{"formula": "Ti5GaAl2", "sg": "I4/mmm", "xc": "DFT (r2SCAN)", "quadrupole coupling size (Al) [MHz]": 8.58, "highest NQR line (Al) [MHz]": 2.57}
{"formula": "orthorhombic Sn2Pd5La", "sg": "Immm, No. 71", "xc": "DFT (r2SCAN)", "colour CIELAB (L*)": 80, "colour CIELAB (a*)": -1, "colour CIELAB (b*)": 8, "colour CIELAB (C*)": 8}
{"formula": "monoclinic Hg4Ag5P8Cl5", "sg": "C2/m, No. 12", "xc": "DFT (r2SCAN)", "shear modulus [GPa]": 21.1, "Young's modulus [GPa]": 56.5, "Poisson ratio": 0.34, "density [g/cm³]": 6.00, "hydrostatic bulk modulus [GPa]": 58.4, "universal anisotropy index": 1.2}
{"formula": "tetragonal Cu2ZrCa", "sg": "P4/mmm, No. 123", "xc": "DFT (r2SCAN)", "mean spins with what they induce (Zr) [μB]": 0.43}
{"formula": "rhombohedral InTl2CsCl6", "sg": "R-3, No. 148", "xc": "r²SCAN + SOC", "r2SCAN gap with the coupling [eV]": 4.06}
{"formula": "cubic AlZnPtNi", "sg": "F-43m, No. 216", "xc": "DFT (r2SCAN)", "absorption of a small sphere in water (400 to 700 nm) [μm²/μm³]": 24, "absorption of a small sphere in water (700 to 1350 nm) [μm²/μm³]": 6.1}
{"formula": "tetragonal Cr3Sr2As2O2", "sg": "I4/mmm, No. 139", "xc": "DFT (r2SCAN)", "elastic constant (C11) [GPa]": 176, "elastic constant (C12) [GPa]": 70.0, "elastic constant (C13) [GPa]": 44.5, "elastic constant (C33) [GPa]": 78.3, "elastic constant (C44) [GPa]": 64.3, "elastic constant (C66) [GPa]": 72.7}
{"formula": "Y2Fe5Al5", "sg": "Pmmm", "xc": "DFT (r2SCAN)", "largest spin moment within a sphere [μB]": 2.66}
{"formula": "tetragonal MnRb3F7", "sg": "P4/mbm, No. 127", "xc": "r²SCAN+U shifted to the HSE06 gap", "refractive index at 589 nm (across c)": 1.54, "refractive index at 589 nm (along c)": 1.55}
{"formula": "tetragonal InZn2La3", "sg": "P4/mmm, No. 123", "xc": "DFT (r2SCAN)", "remark": "metallic, and in good metals electrons carry most of the heat", "bulk over shear modulus": 2.08, "longitudinal sound speed [km/s]": 3.51, "transverse sound speed [km/s]": 1.90, "mean sound speed [km/s]": 2.12, "Debye temperature [K]": 208, "minimum lattice thermal conductivity [W/(m K)]": 0.44}
{"formula": "Cs2Pd(NO2)2Cl2", "sg": "P-1", "xc": "DFT (r2SCAN)", "electron mass (at 20° from b) [m_e]": 1.4, "electron mass (at 25° from the normal to the bc plane) [m_e]": 5.1, "electron mass (at 25° from [1−11]) [m_e]": 11}
{"formula": "cubic NiFe4W", "sg": "F-43m, No. 216", "xc": "DFT (r2SCAN)", "states at Fermi level with spin-orbit coupling [per eV per atom]": 0.88, "cohesive energy with spin-orbit coupling [eV/atom]": 4.89}
{"formula": "orthorhombic Sc2Se2S", "sg": "Immm, No. 71", "xc": "DFT (r2SCAN)", "hole mass (along a) [m_e]": 0.19, "hole mass (along b) [m_e]": 0.56, "hole mass (along c) [m_e]": 0.87}
{"formula": "rhombohedral BiLuO3", "sg": "R3c, No. 161", "xc": "DFT (r2SCAN)", "elastic constant (C11) [GPa]": 131, "elastic constant (C12) [GPa]": 63.3, "elastic constant (C13) [GPa]": 20.0, "elastic constant (C33) [GPa]": 87.4, "elastic constant (C44) [GPa]": 29.9, "elastic constant (C14) [GPa]": 15.5}
{"formula": "Ba2Mn3Bi2O2", "sg": "I4/mmm", "xc": "DFT (r2SCAN)", "electrons per atom (filled shells, Bi 6p)": 4.4, "band centre from the Fermi level (filled shells, Bi 6p) [eV]": -3.05, "electrons per atom (filled shells, O 2p)": 5.3, "band centre from the Fermi level (filled shells, O 2p) [eV]": -4.20}
{"formula": "orthorhombic BiRhLa", "sg": "Pnma, No. 62", "xc": "DFT (r2SCAN)", "formation energy [eV per atom]": -0.86}